added oxygen atom in amorphous TiB2, mean over cells, most stable site half filled in equilibrium with ideal triplet O2 gas by RPBE on rescaled r2SCAN geometries (remark: not checked against measurements; the glass itself settled at a site, which makes this unsure; a most stable site has a host atom moved to another place, and a lower one may have been missed; a learned potential made the glass) -> log10 gas pressure (bar, 25 °C) -96.7, log10 gas pressure (bar, 100 °C) -75.3, log10 gas pressure (bar, 400 °C) -37.4
added oxygen atom in amorphous MoN, mean over cells, most stable site half filled in equilibrium with ideal triplet O2 gas by RPBE on rescaled r2SCAN geometries (remark: not checked against measurements; a most stable site has a host atom moved to another place, and a lower one may have been missed; a learned potential made the glass) -> log10 gas pressure (bar, 25 °C) -71.1, log10 gas pressure (bar, 100 °C) -54.9
added bromine atom in amorphous TaN, mean over cells, most stable site half filled in equilibrium with ideal Br2 gas by PBEsol on rescaled r2SCAN geometries (remark: not checked against measurements; a site's energy may be too low, if the glass itself settled; a most stable site has a host atom moved to another place, and a lower one may have been missed; a cell of the glass isn't fully settled; a learned potential made the glass) -> log10 gas pressure (bar, 25 °C) 7.4, log10 gas pressure (bar, 100 °C) 7.8, log10 gas pressure (bar, 400 °C) 8.5
added oxygen atom in amorphous VN, begun with parallel moments, mean over cells, most stable site half filled in equilibrium with ideal triplet O2 gas by GGA-PBEsol (remark: not checked against measurements; a most stable site has a host atom moved to another place, and a lower one may have been missed; the glass itself settled at a site, which makes this unsure; the magnetic state may change with the impurity at a site; a learned potential made the glass) -> log10 gas pressure (bar, 25 °C) -102.6, log10 gas pressure (bar, 100 °C) -80.1, log10 gas pressure (bar, 400 °C) -40.2
added chlorine atom in amorphous TiN, mean over cells, most stable site half filled in equilibrium with ideal Cl2 gas by RPBE on rescaled r2SCAN geometries (remark: not checked against measurements; the glass itself settled at a site, which makes this unsure; a most stable site has a host atom moved to another place, and a lower one may have been missed; a site's energy may be too low, if the glass itself settled; a learned potential made the glass) -> log10 gas pressure (bar, 25 °C) -31.4, log10 gas pressure (bar, 100 °C) -23.2, log10 gas pressure (bar, 400 °C) -8.8